With HSE06, we obtain for KAgZn3S2O2 (Cm) (remark: doubtful: the cell and its end members may not have kept one structure) an energy of mixing from KAgZn3O4 and KAgZn3S4 in the Cm structure of 72.84 meV/atom.
Calculations on KAgZn₃SO₃ (Cm, #8) with SOGGA (remark: doubtful: it includes the strain energy of another functional's geometry) yield an energy of mixing from KAgZn3O4 and KAgZn3S4 in the Cm structure of 38.41 meV/atom.